Within r2SCAN, 155Gd Mössbauer spectroscopy of Gd<sub>2</sub>(CN<sub>2</sub>)NCl in Cmmm is found to have a mean IS (vs. SmPd<sub>3</sub> source) of 0.52 mm/s. Within r2SCAN, 155Gd Mössbauer spectroscopy of Gd<sub>5</sub>Si<sub>3</sub>C in P6<sub>3</sub>/mcm is found to have a mean IS (vs. SmPd<sub>3</sub> source) of 0.36 mm/s. The 155Gd Mössbauer spectrum of Gd5Lu3O12 in I212121 was studied in r2SCAN, where its mean IS (vs. SmPd<sub>3</sub> source) equals 0.48 mm/s. 155Gd Mössbauer spectroscopy of intermetallic Gd<sub>6</sub>FeBi<sub>2</sub> in P-62m was studied in r²SCAN+rVV10, where its mean IS (vs. SmPd<sub>3</sub> source) equals 0.33 mm/s.